Computed values

transition-state theory on PBEsol run on isolated Bi adatom at the A step of stepped Pd(111) (square microfacet) (remark: the same calculation in r2SCAN+rVV10 missed its lab check on barriers; the prefactor is assumed, and may be tenfold off) finished: interlayer mass-transport rate per path, exchange mechanism, downward, at 25 °C = 1.3e+07 s⁻¹, interlayer mass-transport rate per path, exchange mechanism, downward, at 100 °C = 1.3e+08 s⁻¹, interlayer mass-transport rate per path, exchange mechanism, downward, at 250 °C = 1.9e+09 s⁻¹, interlayer mass-transport rate per path, exchange mechanism, downward, at 400 °C = 8.5e+09 s⁻¹
transition-state theory on r2SCAN+rVV10 with PBEsol's prefactor run on Ru(0001) B step with a triangular microfacet, Ni at every third edge position and a single Ru adatom at it (remark: this method missed its lab check on barriers; the program warned about an electronic state; functionals disagree on its spin; the slab's magnetism may be an artefact; the added element's arrangement is assumed; the prefactor is assumed, and may be tenfold off) finished: interlayer mass-transport rate per path, exchange mechanism, downward, at 25 °C = 4.8e+07 s⁻¹, interlayer mass-transport rate per path, exchange mechanism, downward, at 100 °C = 4.5e+08 s⁻¹, interlayer mass-transport rate per path, exchange mechanism, downward, at 250 °C = 5.8e+09 s⁻¹, interlayer mass-transport rate per path, exchange mechanism, downward, at 400 °C = 2.4e+10 s⁻¹
transition-state theory on PBEsol with r2SCAN+rVV10's prefactor run on one Au adatom at the triangular-microfaceted B step of the Zn(0001) surface (remark: the same calculation in r2SCAN+rVV10 missed its lab check on barriers; the adatom is metastable, as it's lower once it enters or rearranges the surface; the prefactor is assumed, and may be tenfold off; only a scale, as the barrier is under 3 kT) finished: interlayer mass-transport rate per path, exchange mechanism, downward, at 25 °C = 6.4e+11 s⁻¹, interlayer mass-transport rate per path, exchange mechanism, downward, at 100 °C = 7.4e+11 s⁻¹, interlayer mass-transport rate per path, exchange mechanism, downward, at 250 °C = 8.6e+11 s⁻¹, interlayer mass-transport rate per path, exchange mechanism, downward, at 400 °C = 9.4e+11 s⁻¹